Computed values

Ga3Al2BAs6 (P1), cadmium atom occupying an aluminum lattice site (Cd_{Al}) (site 1 of 2), 1-in-4 replacement
functional: DFT-LDA
calculated highest occupied to lowest unoccupied eigenvalue gap: 0.000 eV

PuRh3 intermetallic (Pm-3m), (111) surface, 6.8 Å thick
functional: hybrid DFT (HSE06)
remark: doubtful: it includes the strain energy of another functional's geometry
specific surface energy: 1.34 J/m²